Au8ZnAl2 (001) surface (space group P-1), t_film = 13.2 Å | HSE06 | electronic DOS in a window of about ±0.2 eV centered on the Fermi energy: 0.270 states/eV per atom
K2IrBr6 (space group Fm-3m), (111) surface, 11.7 Å film | BEEF-vdW | electronic DOS in a window of about ±0.2 eV centered on the Fermi energy: 1.037 states/eV per atom
SrNiSi (space group P213), (110) surface, 8.8 Å film | HSE06 | electronic DOS in a window of about ±0.2 eV centered on the Fermi energy: 0.325 states/eV per atom
Y3C (space group R-3m), (11-20) surface, 8.9 Å film | r2SCAN+SOC | electronic DOS in a window of about ±0.2 eV centered on the Fermi energy: 0.996 states/eV per atom